monoclinic AlNi$_8$Zr$_3$ (Cm), substitutional scandium impurity at the zirconium site (next to 1 Al, 12 Ni and 3 Zr), 1 in 9 by DFT (PBEsol) → electronic DOS in a window of about ±0.4 eV centered on the Fermi energy 0.772 states/eV per atom
trigonal YSr$_2$S$_3$ (P$\bar{3}$m1), neutral xenon interstitial defect, 24-atom cell, from the pure elements by DFT (r2SCAN) → E$_f$ 7.99 eV
monoclinic VNb$_3$B$_4$ (Cm) by AM05 → electronic DOS in a window of about ±0.4 eV centered on the Fermi energy 0.288 states/eV per atom
trigonal Br6CdRbSb (P312) by PET-OMat-S (machine-learned potential) → elastic stiffness c44 3.96 GPa, Poisson's ratio ν$_H$ in the Hill approximation 0.333, longitudinal sound velocity v$_l$ (polycrystalline) 2.099 km s⁻¹, aggregate shear-wave velocity V$_S$ 1.051 km s⁻¹, Debye temperature (elastic) 102.6 K
cubic AlNaRb$_2$H$_6$ (Fm$\bar{3}$m), neutral hydrogen interstitial, 40-atom cell by PBEsol+D3(BJ) → net spin magnetic moment per cell 0.926 μ_B, largest atomic spin magnetic moment 0.082 μ_B
tetragonal AlPtCoIr (P4mm) by DFT (r2SCAN) → atomic volume 13.6 Å³/atom
ZnRhRuTi, (110)-oriented film, about 8 Å thick by mBEEF → E$_{vac}$ − E$_F$ 4.55 eV
Sc4Rh2AuCu (R-3m) by DFT (r2SCAN) → electronic DOS in a window of about ±0.2 eV centered on the Fermi energy 0.555 states/eV per atom
monoclinic MoPAs (C2/m) by PET-OMat-S (machine-learned potential) → shear modulus (VRH average) 78.75 GPa, Young's modulus (Voigt–Reuss–Hill average) 200.5 GPa, Poisson's ratio ν$_H$ in the Hill approximation 0.273, longitudinal sound velocity v$_l$ (polycrystalline) 5.975 km s⁻¹, aggregate shear-wave velocity V$_S$ 3.340 km s⁻¹, Debye temperature (elastic) 440.9 K
orthorhombic cuprous oxide (Cmcm) by hybrid DFT (HSE06) → heat of formation -0.41 eV atom⁻¹ [observed: Cu2O (Pn-3m): formation enthalpy -40 kcal/mol, or -0.578 eV/atom]
tetragonal Au$_3$V$_2$(110) (P4/nmm), 7.0 Å film by DFT (PBEsol) (remark: not the ground state; doubtful) → surface formation energy 1.49 J/m2
triclinic MoTaZr$_2$C$_4$ (P1), substitutional niobium impurity at the tantalum site, 1 in 4 by DFT (r2SCAN) (remark: doubtful: the cells may differ in a second way, such as a distortion that only some of them made, so their differences needn't come from the stated change) → cell parameter a 3.227 Å, lattice parameter b 5.565 Å, lattice parameter c 5.581 Å, avg. dopant–NN distance (6 neighbors) 2.260 Å, relative change in volume per atom 0.256 %